TASK run on AlAuTa (P4/nmm) finished: density of states within about 0.2 eV of the Fermi energy = 0.400 states/eV per atom